- RuO2 (space group P42/mnm), (100) surface, slab thickness = 11.2 Å: DFT (PBEsol) average nearest-neighbor distance 1.917 angstrom, distance between the top and bottom atomic planes of the slab 10.88 angstrom, separation of the closest pair of atoms 1.888 angstrom
- face-centered cubic Au: LDA (VWN) computed band gap Eg 0.00 eV [measured: band gap = 0 eV (a metal, no gap)]
- NbTiC (space group P3m1), (11-20) surface, slab thickness = 4.6 Å: DFT (PBEsol) surface formation energy 2.98 J/m²
- ZrHf2S3Se3 (space group Cm), 2D sheet, 1L: vdW-DF-C09 (remark: doubtful) valence band maximum below the vacuum level 5.78 eV
- cubic ZnTe, (110) surface, slab thickness = 8.7 Å: RPBE+D3(BJ) (remark: doubtful: it includes the strain energy of another functional's geometry) surface formation energy 0.64 J/m² [measured: surface energy = 0.56 J/m² ((110) face, fracture energy, fracture experiments)]
- Sn3ZnO4 (space group I4mm), 2D sheet, thickness of 2 layers: r²SCAN+D3(BJ)-ATM (remark: doubtful) electron affinity (EA) 3.67 eV
- Cu3Ge (space group P-6m2): DFT-LDA (remark: doubtful) N(E) within ~0.4 eV of EF 0.272 states/eV per atom
- Bi2Sb4Te9, 2D sheet: r2SCAN meta-GGA electron affinity (EA) 4.33 eV
- Al2GaInAs2Sb2 (space group Fmm2): r2SCAN meta-GGA mean atomic volume 27.2 A^3/atom
- NbAg3Te2S2 (space group Cmm2): DFT (PBE) effective mass of electrons 1.07 m_0
- KAuF4 (space group I4/mcm), O substituting for F, 1 in 16: DFT (PBE) length of lattice vector a 6.236 angstrom, c-axis lattice parameter 11.48 angstrom, mean shortest interatomic distance from the doping site 1.896 angstrom, relative change in volume per atom 0.398 %
- CaSrH4 (space group Pmn21), (100) surface, slab thickness = 5.6 Å: PBE0@PBE computed band gap Eg 4.89 eV
- SnGe2SSe2 (space group P3m1), (11-20) surface, slab thickness = 5.9 Å: r²SCAN+rVV10 valence band maximum below the vacuum level 4.66 eV
- WNbCN (space group Pmm2), Hf substitutional on W, biaxially strained by -4.5% in the ordered crystal's own (010) plane, 1 out of 8: DFT (PBEsol) length of lattice vector a 2.711 angstrom, b-axis length 3.045 angstrom, c-axis lattice parameter 4.848 angstrom, mean distance between the dopant and its 6 nearest neighbours 2.200 angstrom, relative change in volume per atom 0.891 %
- GeSnSSe (space group R3m), (11-20) surface, slab thickness = 4.0 Å: DFT-LDA electron affinity (EA) 3.82 eV
- Sn2SSe (space group Pmn21), (100) surface, slab thickness = 4.1 Å: RPBE (remark: doubtful: it includes the strain energy of another functional's geometry) surface formation energy 0.01 J/m²